DFT results

an extra Rh atom in amorphous Hf2Si2O5N2, charge 0, mean over cells
functional: r²SCAN+rVV10 on r²SCAN geometries
remark: not checked against measurements; a learned potential made the glass
activation barrier for moving 10 Å from the ground-state site: 1.92 eV

Mg_i in amorphous Zn₂SiO₄, q = +2 e, averaged over the simulation cells
functional: DFT-r2SCAN
remark: not checked against measurements; a learned potential made the glass
activation barrier for moving 10 Å from the ground-state site: 2.00 eV

Ga_i in amorphous HfO₂, q = +3 e, averaged over the simulation cells
functional: DD-PBE0 on r²SCAN geometries
remark: not checked against measurements; a learned potential made the glass; may be too low, as a lower state was found; a lower path may be missing; a saddle is unconfirmed
activation barrier for moving 10 Å from the ground-state site: 3.74 eV

Mg_i in amorphous Ta₃N₅, q = +2 e, averaged over the simulation cells
functional: HSE06 on r²SCAN geometries
remark: not checked against measurements; a learned potential made the glass
activation barrier for moving 10 Å from the ground-state site: 3.15 eV

an extra La atom in amorphous Na2Si2O5, charge +3, mean over cells
functional: DFT-r2SCAN
remark: not checked against measurements; a learned potential made the glass; a saddle is unconfirmed; a lower path may be missing
activation barrier for moving 10 Å from the ground-state site: 3.35 eV

Zn_i in amorphous WO₃, q = +2 e, averaged over the simulation cells
functional: DD-PBE0 on r²SCAN geometries
remark: not checked against measurements; a learned potential made the glass; may be too low, as a lower state was found; a lower path may be missing
activation barrier for moving 10 Å from the ground-state site: 1.67 eV

extra Y atom in amorphous sp²-bonded BN, q = +1 e, averaged over the simulation cells
functional: DFT-r2SCAN
remark: not checked against measurements; the glass is a bond-switching model; may be too low, as a lower state was found; a lower path may be missing; the glass settles at the lowest site, which raises the barrier
activation barrier for moving 10 Å from the ground-state site: 3.78 eV

K_i in amorphous TeO₂, q = +1 e, averaged over the simulation cells
functional: DFT-r2SCAN
remark: not checked against measurements; a learned potential made the glass; a lower path may be missing
activation barrier for moving 10 Å from the ground-state site: 1.82 eV

an extra Ni atom in organosilicate glass (SiCOH) with two methyl groups to three Si, charge +1, mean over cells
functional: DD-PBE0 on r²SCAN geometries
remark: not checked against measurements; the glass is a bond-switching model
activation barrier for moving 10 Å from the ground-state site: 0.85 eV

an extra Ag atom in organosilicate glass (SiCOH) with one methyl group to three Si, charge +1, mean over cells
functional: DD-PBE0 on r²SCAN geometries
remark: not checked against measurements; the glass is a bond-switching model
activation barrier for moving 10 Å from the ground-state site: 0.48 eV

Ir_i in amorphous HfAl₂O₅, q = 0 e, averaged over the simulation cells
functional: PBEsol on r²SCAN geometries
remark: not checked against measurements; a learned potential made the glass; a lower path may be missing; the glass settles at the lowest site, which raises the barrier
activation barrier for moving 10 Å from the ground-state site: 2.38 eV

Ir_i in amorphous GeSe, q = 0 e, averaged over the simulation cells
functional: DD-PBE0 on r²SCAN geometries
remark: not checked against measurements; a learned potential made the glass; charge or spin leaves the guest in some cells; an electronic state is unsure; a saddle is unconfirmed; a lower path may be missing
activation barrier for moving 10 Å from the ground-state site: 2.64 eV

Ru_i in amorphous WO₃, q = +3 e, averaged over the simulation cells
functional: r²SCAN+rVV10 on r²SCAN geometries
remark: not checked against measurements; a learned potential made the glass; a lower path may be missing; the glass settles at the lowest site, which raises the barrier
activation barrier for moving 10 Å from the ground-state site: 2.75 eV

an extra Zn atom in borophosphosilicate glass with three B and two P to 14 Si, charge 0, mean over cells
functional: HSE06 on r²SCAN geometries
remark: not checked against measurements; the glass is a bond-switching model
activation barrier for moving 10 Å from the ground-state site: 2.15 eV

extra Fe atom in organosilicate glass (SiCOH) with one methyl group to each Si, q = +1 e, averaged over the simulation cells
functional: HSE06 on r²SCAN geometries
remark: not checked against measurements; the glass is a bond-switching model
activation barrier for moving 10 Å from the ground-state site: 0.91 eV

Sn_i in amorphous Zr₂Al₂O₇, q = +2 e, averaged over the simulation cells
functional: r²SCAN+rVV10 on r²SCAN geometries
remark: not checked against measurements; a learned potential made the glass; a lower path may be missing
activation barrier for moving 10 Å from the ground-state site: 4.29 eV